## EuO8P2Rh [C2/m, no. 12]
r2SCAN results
PDOS(E_F) of europium 5d orbitals per eV per atom of Eu: 0.011
PDOS(E_F) of europium 4f orbitals per eV per atom of Eu: 4.27
PDOS(E_F) of rhodium 4d orbitals per eV per atom of Rh: 1.08
PDOS(E_F) of phosphorus 3p orbitals per eV per atom of P: 0.011
PDOS(E_F) of oxygen 2p orbitals per eV per atom of O: 0.14

## HfCoZn [Cmcm]
r2SCAN results
PDOS(E_F) of hafnium 5d orbitals per eV per atom of Hf: 0.47
PDOS(E_F) of cobalt 3d orbitals per eV per atom of Co: 0.50
PDOS(E_F) of zinc 3d orbitals per eV per atom of Zn: 0.013

## LaPd2Al3 [Cmcm]
r2SCAN results
PDOS(E_F) of lanthanum 5d orbitals per eV per atom of La: 0.95
PDOS(E_F) of lanthanum 4f orbitals per eV per atom of La: 0.071
PDOS(E_F) of palladium 4d orbitals per eV per atom of Pd: 0.25
PDOS(E_F) of aluminum 3p orbitals per eV per atom of Al: 0.30

## Y3Co7Si2 [R-3m]
r2SCAN results
PDOS(E_F) of yttrium 4d orbitals per eV per atom of Y: 0.41
PDOS(E_F) of cobalt 3d orbitals per eV per atom of Co: 0.65
PDOS(E_F) of silicon 3p orbitals per eV per atom of Si: 0.27